## Ti2NbCu12 (I4/m), at 5 GPa
DFT (PBEsol) results
calculated bandgap energy: 0.00 eV

## Ga3Al5N8 (Pm), Pm order with 50% unlike pairs
rev-vdW-DF2 results
calculated bandgap energy: 3.25 eV

## Mg3ZnPb2S4Se2 (P1, no. 1), +0.75% (001) biaxial strain
DFT (r2SCAN) results
calculated bandgap energy: 2.21 eV

## Ti3MoCN (Amm2)
optB88-vdW results
calculated bandgap energy: 0.00 eV

## K2BaMnV2O8 (P-3m1, no. 164)
N12 results
calculated bandgap energy: 1.58 eV

## Rb2SBr4 (I4/mmm, no. 139)
hybrid DFT (HSE06) results
calculated bandgap energy: 3.13 eV

## orthorhombic beryllium silicon nitride (Pna2_1, no. 33), under biaxial strain of +1.5% in the (001) plane, other dimensions fixed
hybrid DFT (HSE06) results
calculated bandgap energy: 6.55 eV

## Y2CoAuO6 (R-3, no. 148)
hybrid DFT (HSE06) results
remark: doubtful
calculated bandgap energy: 1.66 eV